At the r²SCAN level, an In atom (bonded to 5 O; 2.30 Å from the defect) at an O vacancy holding two H (charge +2; as one H on metal and a hydroxyl; the missing O was bonded to 3 In; nearest metals In at 2.0 Å, In at 2.1 Å, In at 2.3 Å, Zn at 3.1 Å and In at 3.2 Å) in amorphous-phase InGaZnO$_{4}$ (remark: such values missed their lab check, which had only other elements; a learned potential made the glass) shows a ¹¹⁵In C_Q of 337 MHz and an EFG tensor asymmetry of 0.71.